First-principles data

- Na2Sr2Ti9V2TcO28 (R-3, no. 148): r2SCAN+U bulk modulus 156 GPa
- Pb2HfReO6 (C2/m, no. 12): r2SCAN meta-GGA bulk modulus 187 GPa
- NaFe4In5Mo6O32 (P1, no. 1): r2SCAN+U bulk modulus 124 GPa
- BiSbO2Se (I4mm, no. 107): r2SCAN+rVV10 bulk modulus 66 GPa